Computed values

## amorphous InGaZnO4, O vacancy (charge +1; the missing O was bonded to 2 In and 1 Zn; nearest metals In at 1.9 Å, In at 1.9 Å, Zn at 2.9 Å, Zn at 3.4 Å and Ga at 3.6 Å)
r2SCAN results
remark: not checked against measurements; a learned potential made the glass; this form is never the stable one in HSE06
standard deviation of the complete electron paramagnetic resonance line shape from hyperfine coupling to indium, gallium and hydrogen nuclei: 253.6 mT
standard deviation of the full EPR spectrum due to In, Ga and H hyperfine splittings excluding the largest-contributing nucleus: 110.2 mT
unpaired-spin participation ratio relative to the cell size (about 170 atoms): 0.048